DFT results

When tetraisopropoxohafnium adsorbed on amorphous SiO2 with 4.1 OH per nm² (1.45 nm² cell) is calculated with optB88-vdW//r²SCAN+rVV10 (remark: not checked against measurements; one patch of a glass that a learned potential made; the slab has a lower form), the molecular adsorption energy (negative if bound) is -1.90 eV.

We ran optB88-vdW//r²SCAN+rVV10 on bis(cyclopentadienyl)dimethylhafnium adsorbed on a full inhibitor layer of butylphosphonic acid (bound by BuPO3H2 → PC4H10O3* + ½ H2; 5.4 per nm²), less one molecule per cell, on W (110), bare (1.48 nm² cell) (remark: not checked against measurements; its electronic state is in doubt; the reference layer relaxed to a lower form) and found that its molecular adsorption energy (negative if bound) is -0.67 eV.

We ran HSE06-D3(BJ)//r²SCAN+rVV10 on RuO4 adsorbed on a full inhibitor layer of octylphosphonic acid (bound by OctPO3H2 + NH2* → PC8H18O3* + NH3; 4.3 per nm²) on amorphous Si3N4 surface with 4.3 NH2 nm⁻² and 4.3 NH nm⁻² (1.16 nm² cell) (remark: not checked against measurements; one patch of a glass that a learned potential made; the slab has a lower form) and found that its molecular adsorption energy (negative if bound) is -0.39 eV.

We ran optB88-vdW//r²SCAN+rVV10 on bis(cyclopentadienyl)ruthenium adsorbed on a full inhibitor layer of ethanol (bound by EtOH → C2H5O* + ½ H2; 4.7 per nm²) on Cu (111), bare (1.48 nm² cell) (remark: not checked against measurements; the inhibitors move aside, over an unknown barrier) and found that its molecular adsorption energy (negative if bound) is -0.71 eV.

We ran r²SCAN+rVV10 on Mo(CO)6 adsorbed on a full inhibitor layer of ethanol (bound by EtOH + OH* → C2H5O* + H2O; 5.4 per nm²), less one molecule per cell, on amorphous Al2O3 with 7.2 OH/nm² (1.11 nm² cell) (remark: not checked against measurements; one patch of a glass that a learned potential made; the slab has a lower form) and found that its molecular adsorption energy (negative if bound) is -0.76 eV.

We ran r²SCAN+rVV10 on (1-ethyl-1,4-cyclohexadiene)(ethylbenzene)ruthenium adsorbed on a full inhibitor layer of butanethiol (bound by BuSH → C4H9S* + ½ H2; 5.7 per nm²), less one molecule per cell, on Ru (0001), bare (1.57 nm² cell) (remark: not checked against measurements) and found that its molecular adsorption energy (negative if bound) is -0.81 eV.

When MoF6 adsorbed on a full inhibitor layer of butanethiol (bound by BuSH → C4H9S* + ½ H2; 5.6 per nm²) on bare TiN(100) (1.78 nm² cell) is calculated with optB88-vdW//r²SCAN+rVV10 (remark: not checked against measurements; its electronic state is in doubt; the adsorbed precursor is ionized, so this holds only at about one per cell; the reference layer relaxed to a lower form), the molecular adsorption energy (negative if bound) is -0.92 eV.